According to r2SCAN+SOC, Nb_Si in tetragonal Zr2Si (I4/mcm) (site fraction 1/8) has a DOS within ~0.4 eV of E_F of 0.683 states/eV per atom.
At the PBEsol level, neutral C_Si in tetragonal Sc2Mn2CSi2 (I4/mmm) (35-site supercell) shows a DOS within ~0.4 eV of E_F of 0.785 states/eV per atom, a spin polarisation near the Fermi level of -2.52 %, a total magnetic moment per cell of 4.196 μ_B and a highest spin magnetic moment among all atomic sites of 0.526 μ_B.